| Formula | Symmetry | Functional | Result |
|---|---|---|---|
| Fe5Sb(PO4)6 | P1 | r²SCAN+U | magnetic polarization J 0.079 T |
| RhPd2Cu | P4/mmm | DFT (r2SCAN) | magnetic polarization J 0.39 T; spin polarisation at the Fermi level -43 % |
| Ba2PdRhO6 | C2/m | DFT (r2SCAN) | magnetic polarization J 0.084 T; spin polarisation at the Fermi level -97 % |
| Ba2Sr2Cu3CoO12 | Pm | DFT (r2SCAN) | magnetic polarization J 0.20 T; spin polarisation at the Fermi level -45 % |
| Mn4Co7As6 | Im-3m | DFT (r2SCAN) | magnetic polarization J 1.27 T; spin polarisation at the Fermi level 80 % |
| K2SrNpO4 | P2/m | r²SCAN+U | magnetic polarization J 0.25 T |
| V3MoMn4 | Pmmm | DFT (r2SCAN) | magnetic polarization J 0.20 T; spin polarisation at the Fermi level 12 % |
| HfCoZn11 | C2/m | DFT (r2SCAN) | magnetic polarization J 0.078 T; spin polarisation at the Fermi level -29 % |